Computed values

## a-In-Zn-O (cation ratio In:Zn = 1:2), O atom (bonded to 4 Zn at 1.96 to 2.24 Å), defect-free, quenched sample 2
r2SCAN with semicore states results
remark: such values missed their lab check; a learned potential made the glass
¹⁷O quadrupole coupling constant (C_Q): -2.87 MHz

## InGaZnO4 in the amorphous phase, In atom (bonded to 5 O; 3.93 Å from the defect) at an O vacancy holding one H (charge -1; as H on metal; the missing O was bonded to 1 In and 2 Ga; nearest metals Ga at 1.5 Å, Zn at 1.6 Å, Zn at 2.3 Å, Ga at 2.5 Å and Ga at 3.0 Å)
HSE06 on r2SCAN geometries results
remark: such values missed their lab check, which had only other elements; a learned potential made the glass; metals trap two of the electrons, and in HSE06 such forms are almost never as stable as charge +1
indium-115 quadrupolar coupling C_Q: 220 MHz

## reaction RhF6(g) + 5/2 SiH2Cl2(g) → RhSi(s) + 3/2 SiF4(g) + 5 HCl(g)
r2SCAN+rVV10//rev-vdW-DF2 results
remark: this method missed its lab check, putting depositions too far uphill
reaction energy without zero-point or thermal corrections: -13.32 eV
ΔrG at 200 °C, pi = 1 bar for every gas: -15.05 eV
ΔrG at 300 °C, pi = 1 bar for every gas: -15.40 eV
ΔrG at 400 °C, pi = 1 bar for every gas: -15.75 eV

## 2H-MoS2 (space group P63/mmc) with V replacing 4.17% of the Mo atoms (7.7×10²⁰ cm⁻³), bulk layered crystal, periodic array of neutral dopants, at the undoped r2SCAN+rVV10 lattice, no spin-orbit coupling
HSE06 on r2SCAN+rVV10 geometries results
remark: not checked against measurements
doping-induced valence band edge shift (aligned at the host cores): 0.158 eV
spectral weight PKm(k) of the valence band edge state: 96 %
projection of the VBM state onto V: 5.5 %
ΔE_CBM (doped minus undoped, host cores aligned): 0.044 eV
CBM spectral weight: 98 %
percentage contribution of vanadium to the conduction band minimum (CBM): 1.0 %

## amorphous multicomponent oxide with In, Ga and Zn cations in a mole ratio of 5:1:6, In atom (bonded to 5 O; 3.23 Å from the defect) at interstitial H (charge -1; as a hydroxyl; nearest metals Zn at 2.4 Å, Ga at 2.5 Å, Zn at 2.6 Å, In at 2.8 Å and In at 3.0 Å)
DFT-r2SCAN results
remark: not checked against measurements; a learned potential made the glass; it may ionize in a larger cell; metals trap two of the electrons, and in HSE06 such forms are almost never as stable as charge +1; without the cell's charged background, about 0.2 eV higher per unit of positive charge; with the core hole its sign may differ
initial-state ΔBE(In 1s) vs. the In mean in the defect-free film: 0.04 eV
initial-state contribution to the In 1s binding energy shift, referenced to the same atom with no defect present: 0.08 eV

## dissociation of adsorbed AlClF into adsorbed AlCl and F on the Al/Co-terminated CoAl(110) surface
RPBE//rev-vdW-DF2 results
activation barrier relative to the adsorbed reactant: 0.63 eV

## Nb monomer on Ru(0001)
DFT-PBEsol results
remark: the same calculation in r2SCAN+rVV10 missed its lab check on barriers
activation energy for adatom hopping along the easiest direction: 0.512 eV

## gaseous Nb(O)Me3, name: trimethyloxoniobium
binary-encounter-Bethe (BEB) theory on Hartree-Fock orbitals with an ωB97M-V threshold results
remark: not checked against measurements; Hartree-Fock's electronic state may differ from DFT's
total electron impact ionisation cross-section at 12 eV: 0.457 Å²
total electron impact ionisation cross-section at 15 eV: 1.65 Å²
total electron impact ionisation cross-section at 20 eV: 5.10 Å²
total electron impact ionisation cross-section at 30 eV: 9.81 Å²
total electron impact ionisation cross-section at 50 eV: 13.7 Å²
total electron impact ionisation cross-section at 70 eV: 14.6 Å²

## a-Ga-Zn-O (cation ratio Ga:Zn = 2:1), Zn atom (neighbours O at 1.96, 1.99, 2.00, 2.08 and 2.19 Å; nearest metal Ga at 2.79 Å; 4.41 Å from the defect) at interstitial H (charge 0; as H on metal; nearest metals Zn at 1.7 Å, Zn at 1.8 Å, Zn at 2.1 Å, Ga at 3.3 Å and Ga at 3.5 Å)
HSE06 on r2SCAN geometries results
remark: a learned potential made the glass; this form is never the stable one in HSE06
s-like net spin within the atom's PAW radius: -0.006 electrons
l = 1 projected spin population in the atom's PAW augmentation sphere: -0.004 electrons
d contribution to the atomic spin moment inside the PAW sphere: 0.031 electrons

## SiO2 on (110)-oriented Si0.75Ge0.25 strained to match the silicon lattice, Si atom (bonded to 3 O at 1.63 to 1.64 Å and 1 Si at 2.55 Å; 1.4 Å from the defect's centre; 4.5 Å into the amorphous SiO2 from the interface) at an O vacancy (charge 0; 5.5 Å into the amorphous SiO2 from the interface) in a stack
HSE06 ΔSCF results
remark: atoms' shifts narrowly missed their lab check; one small model of the interface; the frozen core made Si's shifts 12% too large in test molecules; includes this model's interface dipole
Si 2p core-level shift (CLS) from the mean binding energy inside the Si0.75Ge0.25 in the absence of the defect: 3.34 eV

## alpha-Si3N4 in P31c, Ga on Si's site, on the 6c site with 4 N neighbours at a mean 1.73 Å
DFT-HSE06 results
remark: the host's gap may be too narrow; not checked against measurements
(0/−) defect level above the top of the valence band: 0.77 eV
(0/−) defect level below the bottom of the conduction band: 5.36 eV

## W in Im-3m, in shear on (112) along [-1-11], other stresses relaxed
RPBE results
remark: not checked against measurements
critical engineering shear strain at the stress peak: 17.5 %

## the reaction cyclo[C(CH2CH3)(SiCl)CHCHCHCH]* → (EtCp)* + SiCl* on Ni/Si-terminated NiSi(010) (axes b < a < c)
r2SCAN+rVV10//rev-vdW-DF2 results
remark: the same calculation in rev-vdW-DF2 missed its lab check
activation barrier relative to the adsorbed reactant: 0.87 eV

## gaseous SnMe3(OSiMe3), name: trimethyl(trimethylsiloxo)tin
r2SCAN-D4//ωB97X-D3(BJ) results
remark: not checked against measurements; the ion is at best metastable
adiabatic EA: -0.03 eV
vertical detachment energy of the anion: 1.60 eV

## beta′-AgZn in Pm-3m
PBEsol + Boltzmann transport with electron-phonon scattering results
remark: the same calculation in r2SCAN missed its lab check
phonon contribution to the electrical resistivity at 295 K: 5.23 μΩ-cm
phonon-limited electron mean free path at 295 K, calculated as ρλ divided by the phonon-limited resistivity: 15.3 nm

## gas-phase dissociative electron attachment e⁻ + WF5(NEt2) → WF5⁻ + NEt2
r2SCAN-D4//ωB97X-D3(BJ) results
remark: not checked against measurements
thermochemical onset at 0 K: 1.14 eV

## trivanadium silicide in Pm-3n, random substitution of vanadium by silicon, 6.2 per 100 lattice sites, or 8% of the V sites
DFT-PBEsol results
ρ: 5.79 g/cc
relative volume difference from the pristine crystal with the same number of sites (uncertain by 0.5 percentage points or more): 0.1 %

## molybdenum monophosphide in P-6m2, neutral vacant Mo site, removed Mo referred to the pure element
PBEsol on rescaled r2SCAN geometries results
remark: not checked against measurements
defect formation enthalpy ΔHf: 2.40 eV

## surface reaction CHC_ads → CH_ads + C_ads over Rh(211)
rev-vdW-DF2 results
breaking C–C bond length in the transition state: 1.91 Å
magnitude of the imaginary frequency at the transition state in the rigid-slab approximation: 592 1/cm
q_ads(TS), net Bader charge: -0.65 e
ZPE(TS) − ZPE(reactant state): -0.07 eV

## amorphous WO3 with 4.1 OH per nm² (a model of tungsten's native oxide), tricarbonyl(trimethylenemethane)ruthenium adsorbed on a full inhibitor layer of butylphosphonic acid (bound by BuPO3H2 + OH* → PC4H10O3* + H2O; 1.4 per nm²), 1.46 nm² cell, gas at 10 Pa
transition-state theory on rev-vdW-DF2//r2SCAN+rVV10 results
remark: not checked against measurements; one patch of a glass that a learned potential made; with estimated vibrations
log10(equilibrium coverage) of the molecularly adsorbed species at 250 °C, as a fraction of sites and with reactions neglected: -8.4

## zinc monoxide, vacancy-mediated Ga diffusion on the Zn sublattice, path: the lowest for long-range travel within one plane, charge -1
DFT-r2SCAN results
remark: a rival form or path lies close; not checked against measurements
energy barrier to migration with the cell volume changed hydrostatically by -1.5%: 1.419 eV
energy barrier to migration with the cell volume changed hydrostatically by +1.5%: 1.584 eV
hopping barrier for (001) biaxial strain of -2%: 1.309 eV
hopping barrier for (001) biaxial strain of +2%: 1.708 eV
activation energy for migration in the most favorable orientation, uniaxially stressed along [100] to -1% strain: 1.417 eV
activation energy for migration in the most favorable orientation, uniaxially stressed along [100] to +1% strain: 1.484 eV

## gaseous Ge2H4⁺, doublet, cation of: digermene
ωB97X-D3(BJ) results
Hirshfeld (stockholder) charge of each GeH2 group: 0.50 e
integrated spin density per GeH2 group (Hirshfeld partitioning): 0.50

## α-titanium in P6_3/mmc, substitutional Al
DFT-r2SCAN results
remark: the same calculation in PBEsol missed its lab check
minimum principal component of the elastic dipole tensor (positive = expansive): -2.1 eV
middle principal value of the elastic dipole tensor Pij (positive = expands the crystal): -2.1 eV
highest principal component of the elastic dipole tensor, P_max (positive for expansion of the host): -0.9 eV

## the reaction W(CH3)6(g) + 2 SiH3N(CH3)2(g) → WSi2(s) + 2 CH3NCH2(g) + 4 H2(g) + 6 CH3(g)
ωB97M(2) with measured sublimation enthalpies and rev-vdW-DF2's formation energy of the solid results
remark: the same calculation in ωB97M-V missed its lab check
enthalpy of reaction at 298 K: 8.38 eV

## porous OSG (SiCOH) network of composition Si27C18O45H54 with three Si atoms for every two methyl groups, reaction Si-O + HCl → Si-Cl + H-O of one molecule with one Si-O bond, at one 1.63 Å bond picked for a low transition state, with the attacked Si bonded to 3 O and 1 C, and the leaving O to 2 Si at an angle of 144° to the bond
r2SCAN+rVV10 results
remark: barely checked against measurements; the glass is a bond-switching model; probably about 0.2 eV too low, to judge by coupled cluster on molecules
transition state energy ETS (referenced to the free gas and pristine glass): 0.88 eV
energy barrier relative to the most stable pre-reaction complex at the bond: 1.21 eV

## aqueous [AuBr(H2O)3]²⁺, square planar, singlet
ωB97M-V/SMD//B3LYP-D4 with 12 explicit outer waters results
total IAO charge on the outer water molecules: 0.82 e

## KCu4As2 in R-3m
DFT-r2SCAN results
a (hexagonal axes): 4.084 Å
c (hexagonal axes): 25.893 Å

## aqueous cleavage of the Si-N bond of Si(NH2)2-NH in the ring Si(NH2)2NH(SiH2NH)2 (a cluster model of silicon nitride) by water, 3 further explicit waters, in pure water, associative path
r2SCAN-D4/SMD//B3LYP-D4 results
remark: this method missed its lab check; ωB97M-V's Si-N barriers are far below those from measured etch rates
ΔG‡(25 °C, largest rise from reactants or any earlier minimum): 67.1 kJ mol⁻¹
common logarithm of the transition-state theory (TST) rate per bond per second in pure water at 25 °C: 1.0

## Rh(CH3CH(CH2)CH3)Cl2/RhAl(110) (Al/Rh-terminated)
RPBE//rev-vdW-DF2 results
remark: the same calculation in rev-vdW-DF2 missed its lab check
formation energy w.r.t. Rh(s) + CH4(g) + HCl(g) + H2(g): 2.73 eV

## OH-functionalized amorphous SiO2 at 4.1 OH/nm², etch step (*O)SiF3 + CH3F(g) → *OCH3 + SiF4(g) (CH3F breaking the last Si-O back bond; once the site has reacted with 2 HF), at the Si that starts bonded to F at 1.56, F at 1.57, F at 1.57 and O at 1.60 Å, whose 1.60 Å bond breaks, 1.45 nm² cell
HSE06-D3(BJ)//r2SCAN+rVV10 with a ωB97M-V cluster correction results
remark: not checked against measurements; one patch of a glass that a learned potential made; one site of one small amorphous model; the surface is metastable, as it has a lower form
adsorption energy E_ads before reaction (negative = exothermic): -0.36 eV
reaction energy from separated reactants to separated products: 0.13 eV
reaction energy ΔEr (free reactants to adsorbed products, desorption excluded): -0.20 eV

## Ir in Fm-3m, in tension along [111], other stresses relaxed
DFT-r2SCAN results
true stress σ at a tensile strain of 1%: 6.45 GPa
true stress σ at a tensile strain of 2.5%: 15.2 GPa
true stress σ at a tensile strain of 5%: 27.5 GPa
true stress σ at a tensile strain of 7.5%: 37.3 GPa

## Si(110):H (1 H per top Si), etch step (*Si)(*SiH)SiF2 + HF(g) → (*SiH)SiF3 + *SiH (HF breaking the Si-Si back bond; once the site has reacted with 1 HF), 1.25 nm² cell
RPBE//r2SCAN+rVV10 results
remark: r2SCAN+rVV10 missed its lab check on barriers; a higher saddle may lie on the way
activation energy Ea with respect to the adsorbed reactant state: 1.38 eV
transition-state energy minus the sum of the isolated reactant energies: 1.31 eV
Ea (reverse): 3.16 eV